Simulation summary

Crystal; Symmetry; System; observed; Functional; Result
LuZr12C8O8; R-3m; -; -; DFT-r2SCAN; bulk elastic modulus 138 GPa
Ti4Nb2InB10S2; P-6m2; -; -; DFT-r2SCAN; E_form -1.02 eV atom⁻¹
Fe7Ni16B6; F-43m; -; -; DFT-r2SCAN; "energy relative to competing phases 63 meV per atom; N(E_F) 0.74 per eV per atom"
CsMgBi; P4/nmm; -; -; r²SCAN+rVV10; "elongation of the equilibrium crystal shape 1; degree of flatness of the equilibrium particle shape 2.66; largest {hkl} Wulff area fraction 53 %; average surface energy of the equilibrium crystal shape 0.30 J m-2; formation energy of a 5-nanometer particle -0.538 eV atom⁻¹; Wadell sphericity of the Wulff polyhedron 0.79"
Y2CoRuGa2; Pmc21; -; -; DFT-r2SCAN; E_form -0.53 eV atom⁻¹
GaTh2N2; P4/nmm; -; -; DFT (LDA); calculated energy gap 0.00 eV
Mg2CdTe3; Cmc2_1; -; -; r²SCAN+rVV10; atomic volume 33.8 A^3/atom
CuZn2GaTe4; I-4; (100) slab; -; DFT-r2SCAN; E_surf 0.60 J m-2
K3LuF6; Ia-3; -; -; r²SCAN+rVV10; magnetic moment 0.00 μB/atom
TiGe2O6; C2/c; -; -; DFT-r2SCAN; atomic volume 12.9 A^3/atom
rhombohedral lanthanum tungsten nitride; -; -; -; DFT-HSE06; E_form -1.03 eV atom⁻¹
LaNi2Ru3; P6/mmm; -; -; DFT-r2SCAN; "current spin polarization (I_maj − I_min)/(I_maj + I_min) -11 %; lowest Drude plasma frequency in any crystal direction 4.19 eV; largest plasma energy ħω_p along any direction 5.21 eV; resistivity–mean free path product 8.5 10⁻¹⁶ Ω m²; best-axis ρλ product 8.2 10⁻¹⁶ Ω m²; ρ_0λ along the worst transport axis 9.4 10⁻¹⁶ Ω m²"
TaW7; P4/mmm; -; -; DFT-r2SCAN; bulk elastic modulus 305 GPa
SrNiPd4Zn4; P4/m; -; -; DFT-r2SCAN; magnetic moment 0.00 μB/atom
AgPdO3; Cmmm; (110) slab, slab: large; -; DFT-r2SCAN; DFT-r2SCAN OOH adsorption energy 3.86 eV
Cu4Be; C2/m; -; -; DFT-r2SCAN; atomic volume 10.7 A^3/atom
NbCuAlSi; Pmmm; -; -; DFT-r2SCAN; magnetic moment 0.00 μB/atom
Co2Pt3; I4/mmm; -; -; DFT-r2SCAN; calculated energy gap 0.00 eV
ZnAl2ZrN4; Pc; Ni_Zr center; -; r²SCAN, against HSE06's band edges; "E_C − E_D 3.44 eV; acceptor transition level relative to the valence band maximum 1.05 eV; depth of the deepest nickel defect level 1.48 eV"
YScO2(O2); P2_1/m; -; -; DFT-r2SCAN; E_form -3.16 eV atom⁻¹
BiCuBr4; P4_122; -; -; DFT-r2SCAN; "ρ 5.24 g cm⁻³; energy relative to competing phases 30 meV per atom; E_coh 2.56 eV atom⁻¹"
hexagonal palladium monotelluride; -; (10-10) slab, slab: large; -; DFT-r2SCAN; "H adsorption energy (r2SCAN) 0.09 eV; DFT-r2SCAN CO adsorption energy -0.73 eV; E_ads(H) − E_ads(CO) (r²SCAN) 0.82 eV"
GaCl3 (gallium(III) chloride); R-3; -; GaCl3 (phase not stated): density = 2.47 g/cm³ (298 K), cohesive energy = 2.97 eV per atom (heats of formation); r²SCAN+rVV10; "ρ 3.21 g cm⁻³; energy relative to competing phases -262 meV per atom; E_coh 3.11 eV atom⁻¹"
Rh2FeGa; I4/mmm; double counting: fixed, kelvin: 600; -; r²SCAN+DMFT at 600 K with a fixed double counting, paramagnetic; "paramagnetic DMFT band gap 0.0 eV; largest dynamically screened local magnetic moment along a single axis in the paramagnetic phase (DMFT) 2.90 μB; maximum instantaneous local moment along a single axis (DMFT) 3.08 μB"